{"formula": "LiGaTe2", "sg": "R3m", "case": "(11-20) surface, 6.5 Å film", "xc": "RPBE", "remark": "doubtful: it includes the strain energy of another functional's geometry", "surface formation energy [J/m²]": 0.13}
{"formula": "(100) SrSnP surface", "sg": "P4/nmm", "case": "6.5 Å film", "xc": "GGA-PBEsol", "surface formation energy [J/m²]": 0.74}